- N_O near the a-SiO2/a-InGaZnO4 interface, a-InGaZnO4 side of interface 1, d = 3.0 Å: HISS (remark: one site in one model; one charge is only metastable; the glass itself may hold the carrier; includes a wider rearrangement of the stack; an unsure charge correction; its depth differs with its charge; the same calculation in HSE06 missed its lab check) (+6/+5) charge transition level above the a-InGaZnO4 VBM -0.51 eV